Computed values

Task: estimate the PBEsol on HSE06 geometries result for F at a substitutional site (FC) in cubic diamond (C) (charge 0, spin 3/2, about C3v symmetry, nucleus: C with 4 C at 1.54 to 1.55 Å, 2.52 Å from the atom with the most spin, mean of 3 alike) (remark: a state with opposed spins is lower; not HSE06's ground state).
Answer: isotropic HFCC for ¹³C 7.27 MHz, ¹³C anisotropic hyperfine parameter b (A∥ = a + 2b) -0.45 MHz and ∫(ρ↑ − ρ↓) dV over the atom's Voronoi cell 0.020 electrons

Q: What does DD-PBE0 on HSE06 geometries give for interstitial C next to interstitial C in 4H-SiC (space group P63mc) (4H polytype, charge +1, spin 1/2, about Cs symmetry, nucleus: C with 2 C at 1.32 to 1.39 Å and 1 Si at 1.78 Å, part of the defect and with the most spin)?
A: The isotropic HFCC for ¹³C is 6.24 MHz, the ¹³C anisotropic hyperfine parameter b (A∥ = a + 2b) is 25.1 MHz and the ∫(ρ↑ − ρ↓) dV over the atom's Voronoi cell is 0.198 electrons.